Computed values

Compound & Symmetry & Method & Result \\
\hline
ZrPd$_{3}$Si$_{3}$ & Cmcm & DFT (r2SCAN) & average Bader volume of Zr 13.9 Å³; average Bader volume of Pd 16.6 Å³; average Bader volume of Si 13.9 Å³ \\
Pt$_{7}$Ag$_{4}$ & C2/m & DFT (r2SCAN) & average Bader volume of Pt 16.5 Å³; average Bader volume of Ag 14.8 Å³ \\
Ca3Rh2H12 & P-3m1 & DFT (r2SCAN) & average Bader volume of Ca 13.4 Å³; average Bader volume of Rh 17.6 Å³; average Bader volume of H 7.9 Å³ \\
PtZnAl$_{2}$ & Cmcm & DFT (r2SCAN) & average Bader volume of Pt 29.4 Å³; average Bader volume of Zn 13.9 Å³; average Bader volume of Al 9.5 Å³ \\